1. HgCd(CO3)2 [C2/c, #15]: r2SCAN meta-GGA nearest neighbours (C–O) 1.27 Å, nearest neighbours (Cd–O) 2.29 Å, nearest neighbours (Hg–O) 2.31 Å
2. BaPd2Zn [R-3m]: r2SCAN meta-GGA colour CIELAB (L*) 72, colour CIELAB (a*) 2, colour CIELAB (b*) 4, colour CIELAB (C*) 4
3. Rb3Sr2RhO6 [C2/m, #12]: r²SCAN shifted to the HSE06 gap refractive index at 589 nm (at 31° from a) 0.71, refractive index at 589 nm (at 35° from b) 1.58, refractive index at 589 nm (at 45° from c) 1.85
4. Nb6InGa [R-3]: r2SCAN meta-GGA electrons per atom (filled shells, Nb 4d) 4.3, band centre from the Fermi level (filled shells, Nb 4d) -1.82 eV, electrons per atom (filled shells, In 5s) 1.0, band centre from the Fermi level (filled shells, In 5s) -6.61 eV, electrons per atom (filled shells, In 5p) 2.3, band centre from the Fermi level (filled shells, In 5p) -2.67 eV
5. Hf4GaC2S [P-6m2, #187]: r2SCAN meta-GGA reflectance (450 nm) 43 %, reflectance (550 nm) 45 %, reflectance (633 nm) 51 %, reflectance (650 nm) 51 %
6. TaPt5Cu2 [I4/mmm, #139]: r2SCAN meta-GGA quadrupole coupling size (Cu) 0.836 MHz, highest NQR line (Cu) 0.418 MHz
7. Ag2Zn3Ga2 [C2/m, #12]: r2SCAN meta-GGA states at the Fermi level 0.29 per eV per atom
8. Lu(IO3)3 [P21/c, #14]: r2SCAN meta-GGA theoretical least direct gap 4.17 eV, theoretical band gap with spin-orbit coupling 4.04 eV